Sc2CrMoN5 (P3m1, trigonal) was studied in DFT-r2SCAN, where its volume equals 10.1 Å^3/atom.

Within DFT-r2SCAN, BeZrTe (P-3m1, trigonal) is found to have a calculated density of 5.86 g/cc, a formation energy with respect to competing phases of 231 meV/atom and a total density of states (TDOS) at EF of 0.75 per eV per atom.

Within DFT-r2SCAN, Mn5NiSi6 (P3, trigonal) is found to have a ΔHf of -0.34 eV/atom.

Ta2RuAu (Pmm2, orthorhombic) was studied in DFT-r2SCAN, where its ΔHf equals -0.20 eV/atom.

Within DFT-r2SCAN, MnIr (P6_3/mmc, hexagonal) is found to have a ΔHf of -0.37 eV/atom.

Zr2TiO6 (C2/c) was studied in DFT-r2SCAN, where its volume equals 10.8 Å^3/atom.

Within derived from spin-polarised G0W0@HSE06, AgOF (P-1, triclinic) is found to have a band gap increase from HSE06 to G0W0 of 1.20 eV.

Within DFT-r2SCAN, rock-salt ZrN (100) is found to have a work function Φ of 2.10 eV. Experiment gives ZrN (Fm-3m) a work function of 3.9 eV.

Within the learned potential PET-MAD, at its own relaxed structure and not DFT's, LaCuZrN2 (C2/m, monoclinic) is found to have an equilibrium volume predicted by a machine-learned interatomic potential of 14.29 Å^3/atom, a MLIP formation energy (MLIP-relaxed structures) of -1.340 eV/atom and a ΔE_MLIP vs. competing phases (all phases MLIP-relaxed) of 91 meV/atom.

Within DFT-HSE06, Cs2AgMnCl6 (I4/mmm, tetragonal) is found to have a theoretical minimum direct band gap of 1.41 eV, a calculated density of 3.64 g/cc and a formation energy with respect to competing phases of 0 meV/atom.

Within diffusion Monte Carlo on cohesion (with LDA's fixed nodes), Ca2NF (R-3m) is found to have a DMC cohesive energy of 4.52 eV/atom.

CaSn3Te4 (Pm-3m, cubic) was studied in G0W0@HSE06 with spin-orbit coupling, where its signed inversion gap at the G0W0 level (negative when bands are inverted) equals 0.24 eV and its energy margin of the class assignment at the G0W0 level equals 0.24 eV.

Within r2SCAN+U, Cu2PtO4 (C2/m, monoclinic) is found to have an energy of the lowest non-altermagnetic order relative to the lowest altermagnetic order of -0.6 meV per magnetic atom.

Within DFT-r2SCAN, the (221) surface of Os2TaAl (Fm-3m) is found to have a work function Φ of 4.60 eV.

Within DFT-r2SCAN, Hf2NbO6 (P2_1/c, monoclinic) is found to have a ΔHf of -3.40 eV/atom.

Heusler Fe2TiGe was studied in DFT-r2SCAN, where its bulk modulus B equals 233 GPa.

Y2O2Se (105) (I4/mmm, tetragonal) was studied in r2SCAN+rVV10, where its E_surf equals 1.11 J/m².

Within DFT-HSE06, Cs5Ge2TeS6 (P-1, triclinic) is found to have a theoretical band gap of 2.10 eV.

LiZn2GaSe4 (I-42m, tetragonal) was studied in r2SCAN+rVV10, where its bulk modulus B equals 54 GPa.

ZrFeSn2 (Pbam) was studied in DFT-r2SCAN, where its volume equals 19.6 Å^3/atom.

ZrMnSi (Pnma, orthorhombic) (double counting: fixed, bands: r2scan, kelvin: 600) was studied in r2SCAN+DMFT at 600 K with a fixed double counting, paramagnetic, where its gap in the paramagnetic DMFT spectral function equals 0.0 eV, its largest long-lived local moment along one axis in paramagnetic DMFT equals 1.87 Bohr magnetons and its largest unscreened (instantaneous) local moment along one axis within DMFT equals 2.62 Bohr magnetons.

Within r2SCAN+U, CuMn2O4 (P-1, triclinic) is found to have a ΔHf of -1.62 eV/atom.

Within DFT-r2SCAN, Fe2Ni2Ir (C2/m, monoclinic) is found to have a volume of 12.2 Å^3/atom.

MnPo2 (R-3m) was studied in r2SCAN with spin-orbit coupling, self-consistent, where its MAE per unit volume K in r2SCAN with self-consistent spin-orbit coupling equals 24.74 MJ/m³ and its magnetocrystalline anisotropy energy (MAE) per magnetic atom from self-consistent r²SCAN calculations equals 13.595 meV.

Fe11Si5 (Pm-3m, cubic) was studied in DFT-r2SCAN, where its ΔHf equals -0.17 eV/atom.

SbB3O6 (C2, monoclinic) was studied in derived from diffusion Monte Carlo on cohesion (with LDA's fixed nodes) and from the RPA on formation and cohesion (on r2SCAN's orbitals), where its RPA underestimation of the cohesive energy equals 0.30 eV/atom.

Within DFT-HSE06, Mg4Nb2O9 (P-3c1, trigonal) is found to have a theoretical minimum direct band gap of 5.27 eV.

Within DFT-r2SCAN, La3B2 (P4/mbm, tetragonal) is found to have a calculated density of 5.78 g/cc, a cohesive energy per atom of 5.11 eV/atom and a total density of states (TDOS) at EF of 0.51 per eV per atom.

Mn2Zn3Sb4 (P-3m1, trigonal) was studied in r2SCAN+rVV10, where its maximum magnetic moment on an individual atom equals 4.14 Bohr magnetons, its saturation magnetization equals 0.49 T, its modulus of the electron spin polarization P(EF) equals 67 % and its lowest energy among non-FM spin configurations, referenced to FM equals 32 meV per magnetic atom.

Nb4VTe4 (P2/m, monoclinic) was studied in DFT-r2SCAN, where its bulk modulus B equals 56 GPa.

Within DFT-r2SCAN, MoO (P-1) is found to have a volume of 12.1 Å^3/atom.

Within r2SCAN+U, LaCo2AlO5 (Cmcm) is found to have a calculated density of 6.14 g/cc and a formation energy with respect to competing phases of 156 meV/atom.